When FeRh in I4_1/amd is calculated with GGA-PBEsol, the N(E) within ~0.2 eV of EF is 1.349 states/eV per atom, the Fermi-surface average of vF is 2.693 10⁵ m/s, the spin polarization ratio near the Fermi energy is 17.68 % and the maximum spin magnetic moment on a single atom is 2.425 Bohr magnetons. As measured, FeRh (CsCl type, Pm-3m) has an ordered moment of 3.3 μB (for Fe, antiferromagnetic phase, neutron diffraction).